Calculated properties

## L10 FePt in P4/mmm
DFT (r2SCAN) results
remark: without LO-TO splitting
highest Γ-point phonon frequency: 240 cm⁻¹

## Zr3NbGa2C2 in P3m1, on the lattice of Zr3NbAl2C2
DFT-PBEsol results
resistivity ρ at 300 K: 44.9 micro-ohm cm

## Cd4PbS3Se2 in Imm2
DFT-PBEsol results
calculated band gap: 1.45 eV

## Ca4S3Se in P4/mmm
HISS results
atomic volume: 23.9 Å³ per atom

## Rb2SeI6 in Fm-3m
hybrid DFT (HSE06) results
atomic volume: 42.9 Å³ per atom

## NbPd2 in Immm, at 6 GPa
DFT-PBEsol results
density of electronic states g(E) within roughly 0.2 eV on either side of the Fermi level: 0.588 states/eV per atom
average band velocity magnitude at EF: 5.781 10⁵ m/s

## nickel disilicide (NiSi2) in Fm-3m, +2.4% biaxial strain in the (111) plane
DFT (r2SCAN) results
product of resistivity and electron mean free path in the ab plane: 12.42 10⁻¹⁶ Ω m²
ρ0 × λ (∥ c): 15.51 10⁻¹⁶ Ω m²
strain energy Es: 14.24 meV per atom
average of the two in-plane principal stresses (tension taken as positive): 6.771 GPa

## CaAl2P2 in R-3m
SevenNet-0 (machine-learned potential) results
K0: 75 GPa